Calculations on a Hf atom (bonded to 4 Br, and to 2 O of the surface) of intact adsorbed HfBr4 on OH-terminated amorphous HfO2 (6.7 OH nm⁻²) (coverage = 0.84/nm2) with HSE06 ΔSCF on r2SCAN+rVV10 geometries (remark: its lab check passed, but had no case like this; one small patch, and a learned potential made the glass; less sure for a transition metal in a compound) yield a core-level Hf 4f7/2 binding-energy shift (relative to the substrate's own line) of 1.16 eV.